Ca4Au3Bi in R-3m / DFT (r2SCAN) / ρ: 7.667 g/cm^3 / average nearest-neighbor distance ⟨d_NN⟩: 3.092 angstrom / cell parameter a: 5.098 angstrom / lattice parameter c: 27.72 angstrom / mean interatomic distance between gold and its 8 nearest neighbouring atoms: 3.171 angstrom
Mo₂Ta₃NbAl₂C₆ in Pm / DFT (r2SCAN) / ρ: 9.732 g/cm^3 / average nearest-neighbor distance ⟨d_NN⟩: 2.129 angstrom / cell parameter a: 5.372 angstrom / unit cell dimension b: 3.101 angstrom / lattice parameter c: 9.930 angstrom / β (conventional cell): 100.4 degrees
Sr₃SeTeS in C2/m / hybrid DFT (HSE06) / ρ: 4.348 g/cm^3 / average nearest-neighbor distance ⟨d_NN⟩: 3.124 angstrom / cell parameter a: 23.25 angstrom / unit cell dimension b: 4.480 angstrom / lattice parameter c: 7.809 angstrom / β (conventional cell): 109.6 degrees
In₂ZrBr₆ in R3̄ / r2SCAN+rVV10 / ρ: 4.632 g/cm^3 / average nearest-neighbor distance ⟨d_NN⟩: 2.777 angstrom / cell parameter a: 7.495 angstrom / lattice parameter c: 17.69 angstrom / mean interatomic distance between indium and its 9 nearest neighbouring atoms: 3.565 angstrom
Bi₂InSbSTe₅ in Pm / r2SCAN+D3(BJ) / ρ: 6.850 g/cm^3 / average nearest-neighbor distance ⟨d_NN⟩: 2.920 angstrom / cell parameter a: 7.420 angstrom / unit cell dimension b: 4.249 angstrom / lattice parameter c: 10.48 angstrom / β (conventional cell): 103.7 degrees
ZrNb₂Ti₃Ge₂Si in Amm2 / DFT (r2SCAN) / ρ: 6.541 g/cm^3 / average nearest-neighbor distance ⟨d_NN⟩: 2.616 angstrom / cell parameter a: 3.659 angstrom / unit cell dimension b: 11.98 angstrom / lattice parameter c: 6.878 angstrom / mean interatomic distance between zirconium and its 11 nearest neighbouring atoms: 2.939 angstrom
Cu8Ti2Pt in C2/m / DFT (r2SCAN) / ρ: 9.441 g/cm^3 / average nearest-neighbor distance ⟨d_NN⟩: 2.577 angstrom / cell parameter a: 8.252 angstrom / unit cell dimension b: 3.667 angstrom / lattice parameter c: 9.657 angstrom / β (conventional cell): 105.8 degrees
CuAg2InTiSe4 in P-42m / hybrid DFT (HSE06) / ρ: 5.106 g/cm^3 / average nearest-neighbor distance ⟨d_NN⟩: 2.549 angstrom / cell parameter a: 6.424 angstrom / lattice parameter c: 5.972 angstrom / mean interatomic distance between silver and its 4 nearest neighbouring atoms: 2.710 angstrom / mean interatomic distance between copper and its 4 nearest neighbouring atoms: 2.471 angstrom
AgTeCl6 in Fm-3m / DFT (r2SCAN) / ρ: 2.856 g/cm^3 / average nearest-neighbor distance ⟨d_NN⟩: 2.488 angstrom / cell parameter a: 10.14 angstrom / ⟨d_NN⟩ for Cl: 2.472 angstrom
TiCo₄Ni₄ in I4/mmm / DFT-PBEsol / ρ: 8.899 g/cm^3 / average nearest-neighbor distance ⟨d_NN⟩: 2.425 angstrom / cell parameter a: 7.448 angstrom / lattice parameter c: 3.487 angstrom / mean interatomic distance between nickel and its 12 nearest neighbouring atoms: 2.469 angstrom / mean interatomic distance between cobalt and its 12 nearest neighbouring atoms: 2.478 angstrom
K₂SiF₂Br₂Cl₂ in Fmmm / hybrid DFT (HSE06) / ρ: 2.684 g/cm^3 / average nearest-neighbor distance ⟨d_NN⟩: 2.336 angstrom / cell parameter a: 9.040 angstrom / unit cell dimension b: 9.957 angstrom / lattice parameter c: 10.31 angstrom / mean interatomic distance between potassium and its 12 nearest neighbouring atoms: 3.481 angstrom
Cd₂Hg₈SeS₃Te₆ in Pm / DFT (r2SCAN) / ρ: 7.196 g/cm^3 / average nearest-neighbor distance ⟨d_NN⟩: 2.705 angstrom / cell parameter a: 7.755 angstrom / unit cell dimension b: 4.499 angstrom / lattice parameter c: 18.50 angstrom / β (conventional cell): 97.86 degrees
RbTlTaSBr5 in Imm2 / DFT (r2SCAN) / ρ: 5.237 g/cm^3 / average nearest-neighbor distance ⟨d_NN⟩: 2.747 angstrom / mean interatomic distance between thallium and its 12 nearest neighbouring atoms: 3.702 angstrom / mean interatomic distance between rubidium and its 12 nearest neighbouring atoms: 3.701 angstrom
Ca₆Cu₂Au in P3̄1m / DFT (r2SCAN) / ρ: 3.147 g/cm^3 / average nearest-neighbor distance ⟨d_NN⟩: 2.902 angstrom / cell parameter a: 7.143 angstrom / lattice parameter c: 6.742 angstrom / mean interatomic distance between copper and its 6 nearest neighbouring atoms: 2.897 angstrom
Ta₂CoIrGe₂ in Pmc2₁ / DFT (r2SCAN) / ρ: 14.31 g/cm^3 / average nearest-neighbor distance ⟨d_NN⟩: 2.468 angstrom / cell parameter a: 3.789 angstrom / unit cell dimension b: 7.277 angstrom / lattice parameter c: 6.382 angstrom / mean interatomic distance between cobalt and its 4 nearest neighbouring atoms: 2.375 angstrom
Be₂Zn₂Te₃S in Cm / DFT-PBEsol / ρ: 5.122 g/cm^3 / average nearest-neighbor distance ⟨d_NN⟩: 2.360 angstrom / cell parameter a: 13.36 angstrom / unit cell dimension b: 4.010 angstrom / lattice parameter c: 6.928 angstrom / β (conventional cell): 100.1 degrees
Ti5Ni3Pd3Al in Imm2 / DFT (r2SCAN) / ρ: 7.401 g/cm^3 / average nearest-neighbor distance ⟨d_NN⟩: 2.580 angstrom / cell parameter a: 4.148 angstrom / unit cell dimension b: 12.20 angstrom / lattice parameter c: 6.751 angstrom / mean interatomic distance between nickel and its 13 nearest neighbouring atoms: 2.770 angstrom
Mg₂HfZr₃In₂ in Fmmm / DFT (r2SCAN) / ρ: 6.993 g/cm^3 / average nearest-neighbor distance ⟨d_NN⟩: 3.114 angstrom / cell parameter a: 8.804 angstrom / unit cell dimension b: 8.810 angstrom / lattice parameter c: 8.944 angstrom / mean interatomic distance between zirconium and its 12 nearest neighbouring atoms: 3.130 angstrom
Ir₄MgZnAl₂ in I4/mmm / DFT-PBEsol / ρ: 13.93 g/cm^3 / average nearest-neighbor distance ⟨d_NN⟩: 2.605 angstrom / cell parameter a: 6.020 angstrom / lattice parameter c: 6.005 angstrom / mean interatomic distance between zinc and its 8 nearest neighbouring atoms: 2.605 angstrom / mean interatomic distance between magnesium and its 8 nearest neighbouring atoms: 2.605 angstrom
MgLi₂SiSe₂S₂ in C2 / DFT-PBEsol / ρ: 2.807 g/cm^3 / average nearest-neighbor distance ⟨d_NN⟩: 2.280 angstrom / cell parameter a: 12.40 angstrom / unit cell dimension b: 5.525 angstrom / lattice parameter c: 5.510 angstrom / β (conventional cell): 115.3 degrees
Co2Ni2PdSi10 in Imm2 / DFT (r2SCAN) / ρ: 5.211 g/cm^3 / average nearest-neighbor distance ⟨d_NN⟩: 2.303 angstrom / cell parameter a: 3.810 angstrom / unit cell dimension b: 5.454 angstrom / lattice parameter c: 19.09 angstrom / mean interatomic distance between nickel and its 8 nearest neighbouring atoms: 2.334 angstrom
PbGeGa₂F₁₀ in C2 / DFT-PBEsol / ρ: 4.891 g/cm^3 / average nearest-neighbor distance ⟨d_NN⟩: 1.957 angstrom / cell parameter a: 8.632 angstrom / unit cell dimension b: 6.735 angstrom / lattice parameter c: 7.637 angstrom / β (conventional cell): 111.3 degrees
K2Fe2AlGaH12 in C2 / DFT (r2SCAN) / ρ: 2.651 g/cm^3 / average nearest-neighbor distance ⟨d_NN⟩: 1.704 angstrom / cell parameter a: 12.47 angstrom / unit cell dimension b: 7.440 angstrom / lattice parameter c: 4.294 angstrom / β (conventional cell): 110.1 degrees
Zr₂SnWS₆Se₂ in Cm / r2SCAN+rVV10 / ρ: 5.071 g/cm^3 / average nearest-neighbor distance ⟨d_NN⟩: 2.493 angstrom / cell parameter a: 11.80 angstrom / unit cell dimension b: 7.386 angstrom / lattice parameter c: 8.539 angstrom / β (conventional cell): 132.7 degrees
BaSrZrS₂Te₂ in Cmcm / hybrid DFT (HSE06) / ρ: 4.922 g/cm^3 / average nearest-neighbor distance ⟨d_NN⟩: 2.863 angstrom / cell parameter a: 7.052 angstrom / unit cell dimension b: 17.24 angstrom / lattice parameter c: 7.052 angstrom / mean interatomic distance between barium and its 9 nearest neighbouring atoms: 3.478 angstrom
Ba₃Be₃As₂PH₃ in R3 / hybrid DFT (HSE06) / ρ: 4.821 g/cm^3 / average nearest-neighbor distance ⟨d_NN⟩: 1.939 angstrom / cell parameter a: 7.056 angstrom / lattice parameter c: 14.93 angstrom / mean interatomic distance between phosphorus and its 3 nearest neighbouring atoms: 2.313 angstrom / mean interatomic distance between arsenic and its 3 nearest neighbouring atoms: 2.426 angstrom
Ti6CrMnIr4 in Amm2 / DFT (r2SCAN) / ρ: 11.25 g/cm^3 / average nearest-neighbor distance ⟨d_NN⟩: 2.623 angstrom / cell parameter a: 6.156 angstrom / unit cell dimension b: 4.306 angstrom / lattice parameter c: 12.95 angstrom / mean interatomic distance between manganese and its 8 nearest neighbouring atoms: 2.641 angstrom
Bi₂MoO₆ in Aea2 / DFT (r2SCAN) / ρ: 8.001 g/cm^3 / average nearest-neighbor distance ⟨d_NN⟩: 1.974 angstrom / cell parameter a: 5.566 angstrom / unit cell dimension b: 16.32 angstrom / lattice parameter c: 5.573 angstrom / mean interatomic distance between molybdenum and its 4 nearest neighbouring atoms: 1.811 angstrom [measured: Bi2MoO6 (γ, Pca21): density = 8.26 g/cm³ (observed density)]
Mg₄Cd₂Y₃Ag₃ in Imm2 / DFT (r2SCAN) / ρ: 5.820 g/cm^3 / average nearest-neighbor distance ⟨d_NN⟩: 3.013 angstrom / cell parameter a: 4.966 angstrom / unit cell dimension b: 14.91 angstrom / lattice parameter c: 7.033 angstrom / mean interatomic distance between magnesium and its 8 nearest neighbouring atoms: 3.042 angstrom
Mg₂ZnCdTe₄ in I4̄ / hybrid DFT (HSE06) / ρ: 4.657 g/cm^3 / average nearest-neighbor distance ⟨d_NN⟩: 2.725 angstrom / mean interatomic distance between zinc and its 4 nearest neighbouring atoms: 2.676 angstrom / mean interatomic distance between cadmium and its 4 nearest neighbouring atoms: 2.836 angstrom
BeMg₂ZnS₄ in C2 / hybrid DFT (HSE06) / ρ: 2.661 g/cm^3 / average nearest-neighbor distance ⟨d_NN⟩: 2.237 angstrom / mean interatomic distance between zinc and its 4 nearest neighbouring atoms: 2.352 angstrom / mean interatomic distance between magnesium and its 4 nearest neighbouring atoms: 2.441 angstrom
W3SiGe5 in C2 / DFT (r2SCAN) / ρ: 11.77 g/cm^3 / average nearest-neighbor distance ⟨d_NN⟩: 2.616 angstrom / cell parameter a: 4.763 angstrom / unit cell dimension b: 8.274 angstrom / lattice parameter c: 6.753 angstrom / β (conventional cell): 90.26 degrees